Calculated properties

* unpassivated Si(111) surface in the 2×2 adatom–rest-atom structure, surface Si atom (bonded to 3 Si, and to Cl of the adsorbate; 0.2 Å above the adsorbate-free surface's top heavy atom) beside reacted HCl (split into Cl (on Si) and H (on Si)), areal coverage of 0.65 per square nanometer: r2SCAN+rVV10 (remark: the real surface's full reconstruction is left out; other products may be lower) bond length d(Si-Si) 2.46 angstrom, r(Si_surf–Cl_ads) 2.07 angstrom